PBEsol ΔSCF on r2SCAN+rVV10 geometries predicts that an F atom (bonded to C, and to Hf of the surface) of intact adsorbed CF2 on amorphous HfO2 with 6.7 OH groups/nm² (adsorbed at an areal density of 0.84/nm²) (remark: its lab check passed, but had no case like this; one small patch, and a learned potential made the glass; partly dissociated, with a bond stretched by over 18%; at best metastable, as a reacted form is lower; a bond of the surface opens) has a core-level F 1s binding energy (from the vacuum level of the adsorbate-free surface, calibrated to one measured line) of 689.75 eV. HSE06 ΔSCF gives an added F atom (bonded to 2 Si at 1.78 to 1.81 Å with an angle of 157°; at the Si0.75Ge0.25/SiO2 interface at the channel's upper face) at an O vacancy with added F (charge +1; at the Si0.75Ge0.25/SiO2 interface at the channel's upper face) in a stack of HfO2/SiO2/Si0.75Ge0.25(001) (channel strained to Si) (remark: atoms' shifts narrowly missed their lab check; one small model of the interface; the alloy is an ordered stand-in) a core-level F 1s binding energy (from the valence band maximum of Si0.75Ge0.25, calibrated to one measured line) of 687.70 eV. PBEsol ΔSCF on r2SCAN+rVV10 geometries gives an F atom (bonded to Ta; F-Ta 1.84 Å) of intact adsorbed TaF5 on Si(111), with one H on each top Si atom (coverage 0.87 per nm²) (remark: its lab check passed, but had no case like this) a core-level F 1s binding energy (from the vacuum level of the adsorbate-free surface, calibrated to one measured line) of 691.49 eV. r2SCAN ΔSCF on r2SCAN+rVV10 geometries gives an F atom (bonded to Ga and In of the surface) of reacted NF3 (split into F2N (on As) and F (on Ga and In)) on bare, unpassivated (110) In0.5Ga0.5As (adsorbed at an areal density of 0.69/nm²) (remark: its lab check passed, but had no case like this; the alloy is an ordered stand-in; other products may be lower) a core-level F 1s binding energy (from the vacuum level of the adsorbate-free surface, calibrated to one measured line) of 689.29 eV. r2SCAN ΔSCF on r2SCAN+rVV10 geometries gives an F atom (bonded to C; one of 6 alike) of intact adsorbed hexafluoroacetylacetone (enol) on uncovered (111) face of In2O3 in its bixbyite form (adsorbed at an areal density of 0.56/nm²) (remark: its lab check passed, but had no case like this) a core-level F 1s binding energy (from the vacuum level of the adsorbate-free surface, calibrated to one measured line) of 692.86 eV. r2SCAN ΔSCF gives an added F atom (bonded to 5 Ti at 2.18 to 2.37 Å; 2.3 Å into the electrode from the electrode's outer plane) at interstitial F (2.3 Å into the electrode from the electrode's outer plane) in a stack of m-phase HfO2(010) film between TiN(001) contacts (remark: atoms' shifts narrowly missed their lab check; one small model of the interface; the stack has a lower, rebuilt form; includes a wider rearrangement of the stack; atoms move off their sites) a core-level F 1s binding energy (from the Fermi level, calibrated to one measured line) of 686.58 eV. HSE06 ΔSCF on r2SCAN+rVV10 geometries gives a surface F atom (bonded to Zn, and to Ta of the adsorbate; 1.0 Å below the adsorbate-free surface's top heavy atom) beside reacted TaCl5 (split into Cl4Ta (on F, O and Zn) and Cl (on Zn)) on wurtzite ZnO(10-10) fluorinated to 11.9 F/nm² (adsorbed at an areal density of 0.75/nm²) (remark: its lab check passed, but had no case like this; the surface is metastable, as it has a lower form; other products may be lower) a core-level F 1s binding energy (from the vacuum level of the adsorbate-free surface, calibrated to one measured line) of 692.12 eV. r2SCAN ΔSCF on r2SCAN+rVV10 geometries gives an F atom (in C4F5; bonded to C; F-C 1.36 Å) of reacted octafluorocyclobutane (split into C4F5 (on N and Si) and 3 × F (on Si)) on bare β-Si3N4 (0001) surface (adsorbed at an areal density of 0.67/nm²) (remark: its lab check passed, but had no case like this; the surface is metastable, as it has a lower form; other products may be lower) a core-level F 1s binding energy (from the vacuum level of the adsorbate-free surface, calibrated to one measured line) of 692.28 eV.